Computed values

r2SCAN+U shifted to the HSE06 gap predicts that monoclinic NiSr$_{2}$TeO$_{6}$ (P2$_{1}$/c) has a refractive index at long wavelengths of 1.95, an electronic permittivity of 3.79, a refractive index at 589 nm of 1.99, a birefringence at long wavelengths of 0.012, a birefringence at 589 nm of 0.013 and a Abbe number of 33.

r2SCAN shifted to the HSE06 gap+SOC gives AgBiTeSe (P63mc) a refractive index at long wavelengths of 4.62, an electronic permittivity of 21.3, a refractive index at 589 nm of 4.12, a birefringence at long wavelengths of 1.026, a birefringence at 589 nm of 0.892 and an onset of direct absorption at 1 per μm of 0.65 eV.

r2SCAN+rVV10 shifted to the HSE06 gap gives RbGaHfBr6 (P-31c) a refractive index at long wavelengths of 1.94, an electronic permittivity of 3.76, a refractive index at 589 nm of 2.04, a birefringence at long wavelengths of 0.114, a birefringence at 589 nm of 0.170 and a Abbe number of 11.

r2SCAN shifted to the HSE06 gap predicts that trigonal Ba$_{3}$Ge$_{6}$O$_{12}$N$_{2}$ (P$\bar{3}$) has a refractive index at long wavelengths of 1.79, an electronic permittivity of 3.21, a refractive index at 589 nm of 1.82, a birefringence at long wavelengths of 0.040, a birefringence at 589 nm of 0.042 and a Abbe number of 47.

r2SCAN+rVV10 shifted to the HSE06 gap predicts that orthorhombic VNiK$_{2}$Se$_{4}$ (Fddd) has a refractive index at long wavelengths of 2.59, an electronic permittivity of 6.70, a refractive index at 589 nm of 2.54, a birefringence at long wavelengths of 0.321, a birefringence at 589 nm of 0.212 and an onset of direct absorption at 1 per μm of 1.83 eV.

r2SCAN shifted to the HSE06 gap+SOC predicts that orthorhombic ZnPt(NH$_{3}$)$_{4}$(C$_{2}$O$_{4}$)$_{2}$·4H$_{2}$O (Immm) has a refractive index at long wavelengths of 1.59, an electronic permittivity of 2.52, a refractive index at 589 nm of 1.61, a birefringence at long wavelengths of 0.166, a birefringence at 589 nm of 0.177 and a Abbe number of 51.

r2SCAN+U shifted to the HSE06 gap gives triclinic UPbTl$_{2}$Br$_{8}$ (P$\bar{1}$) a refractive index at long wavelengths of 1.95, an electronic permittivity of 3.80, a refractive index at 589 nm of 2.02, a birefringence at long wavelengths of 0.121, a birefringence at 589 nm of 0.146 and an onset of direct absorption at 1 per μm of 3.04 eV.

r2SCAN shifted to the HSE06 gap gives Ca5AsN5 (Pbcm) a refractive index at long wavelengths of 2.25, an electronic permittivity of 5.08, a refractive index at 589 nm of 2.37, a birefringence at long wavelengths of 0.040, a birefringence at 589 nm of 0.058 and a Abbe number of 13.

r2SCAN+rVV10 shifted to the HSE06 gap gives monoclinic PbCaI$_{4}$ (C2/m) a refractive index at long wavelengths of 2.21, an electronic permittivity of 4.90, a refractive index at 589 nm of 2.34, a birefringence at long wavelengths of 0.057, a birefringence at 589 nm of 0.071 and a Abbe number of 13.

r2SCAN+rVV10 shifted to the HSE06 gap predicts that tetragonal PbAs$_{2}$F$_{12}$ (P$\bar{4}$m2) has a refractive index at long wavelengths of 1.48, an electronic permittivity of 2.18, a refractive index at 589 nm of 1.49, a birefringence at long wavelengths of 0.002, a birefringence at 589 nm of 0.002 and a Abbe number of 67.

r2SCAN+U shifted to the HSE06 gap predicts that orthorhombic PdNiSr$_{2}$O$_{5}$ (Cmc2$_{1}$) has a refractive index at long wavelengths of 2.36, an electronic permittivity of 5.58, a refractive index at 589 nm of 2.62, a birefringence at long wavelengths of 0.253, a birefringence at 589 nm of 0.331 and an onset of direct absorption at 1 per μm of 1.92 eV.

r2SCAN shifted to the HSE06 gap gives Ga$_{3}$Li$_{4}$Si$_{3}$O$_{12}$Br sodalite a refractive index at long wavelengths of 1.60, an electronic permittivity of 2.54, a refractive index at 589 nm of 1.61, a Abbe number of 56, an onset of direct absorption at 1 per μm of 5.65 eV and a calculated onset above band gap of 0.04 eV.

r2SCAN+rVV10 shifted to the HSE06 gap predicts that rhombohedral SnPbK2Cl6 (R3) has a refractive index at long wavelengths of 1.89, an electronic permittivity of 3.56, a refractive index at 589 nm of 1.96, a birefringence at long wavelengths of 0.036, a birefringence at 589 nm of 0.042 and a Abbe number of 15.

r2SCAN+rVV10 shifted to the HSE06 gap gives orthorhombic PuCl$_{2}$F$_{2}$ (Cmmm) a refractive index at long wavelengths of 1.81, an electronic permittivity of 3.27, a refractive index at 589 nm of 1.85, a birefringence at long wavelengths of 0.176, a birefringence at 589 nm of 0.215 and a Abbe number of 22.

r2SCAN shifted to the HSE06 gap gives cubic SnZrSrRaO$_{6}$ (F$\bar{4}$3m) a refractive index at long wavelengths of 1.98, an electronic permittivity of 3.92, a refractive index at 589 nm of 2.01, a Abbe number of 42, an onset of direct absorption at 1 per μm of 6.18 eV and a calculated onset above band gap of 0.39 eV.

r2SCAN shifted to the HSE06 gap predicts that orthorhombic SnLi$_{4}$O$_{4}$ (Cmcm) has a refractive index at long wavelengths of 1.74, an electronic permittivity of 3.03, a refractive index at 589 nm of 1.77, a birefringence at long wavelengths of 0.049, a birefringence at 589 nm of 0.051 and a Abbe number of 33.

r2SCAN shifted to the HSE06 gap predicts that Na2ScPuO6 (R-3) has a refractive index at long wavelengths of 2.22, an electronic permittivity of 4.92, a refractive index at 589 nm of 2.37, a birefringence at long wavelengths of 0.000, a birefringence at 589 nm of 0.003 and a Abbe number of 9.1.

r2SCAN+U shifted to the HSE06 gap gives rhombohedral TiMnBa$_{2}$O$_{6}$ (R$\bar{3}$m) a refractive index at long wavelengths of 2.28, an electronic permittivity of 5.19, a refractive index at 589 nm of 2.40, a birefringence at long wavelengths of 0.077, a birefringence at 589 nm of 0.103 and a Abbe number of 13.

r2SCAN+U shifted to the HSE06 gap gives YNiNpO6 (P-31c) a refractive index at long wavelengths of 2.20, an electronic permittivity of 4.86, a refractive index at 589 nm of 2.32, a birefringence at long wavelengths of 0.123, a birefringence at 589 nm of 0.152 and an onset of direct absorption at 1 per μm of 2.56 eV.

r2SCAN+rVV10 shifted to the HSE06 gap predicts that tetragonal CdBaCl$_{4}$ (P4/nbm) has a refractive index at long wavelengths of 1.75, an electronic permittivity of 3.07, a refractive index at 589 nm of 1.78, a birefringence at long wavelengths of 0.017, a birefringence at 589 nm of 0.019 and a Abbe number of 40.

r2SCAN+rVV10 shifted to the HSE06 gap predicts that triclinic C$_{11}$H$_{8}$N$_{2}$ (P$\bar{1}$) has a refractive index at long wavelengths of 1.93, an electronic permittivity of 3.71, a refractive index at 589 nm of 2.07, a birefringence at long wavelengths of 0.747, a birefringence at 589 nm of 1.004 and an onset of direct absorption at 1 per μm of 3.27 eV.

r2SCAN shifted to the HSE06 gap gives K2CoAgH6 (P-3m1) a refractive index at long wavelengths of 1.87, an electronic permittivity of 3.51, a refractive index at 589 nm of 1.95, a birefringence at long wavelengths of 0.305, a birefringence at 589 nm of 0.390 and a Abbe number of 15.

r2SCAN+rVV10 shifted to the HSE06 gap gives triclinic C$_{12}$H$_{13}$NO$_{8}$ (P$\bar{1}$) a refractive index at long wavelengths of 1.70, an electronic permittivity of 2.88, a refractive index at 589 nm of 1.73, a birefringence at long wavelengths of 0.277, a birefringence at 589 nm of 0.316 and a Abbe number of 24.

r2SCAN+rVV10 shifted to the HSE06 gap predicts that C14H8N6S2 (P-1) has a refractive index at long wavelengths of 1.95, an electronic permittivity of 3.80, a refractive index at 589 nm of 2.04, a birefringence at long wavelengths of 0.288, a birefringence at 589 nm of 0.337 and a Abbe number of 14.